Simulation summary

Formula	Theory	Remark	Energy relative to the P-4m2 structure [meV/atom]
M'-yttrium tantalate	rev-vdW-DF2	doubtful: it includes the strain energy of another functional's geometry	-210.6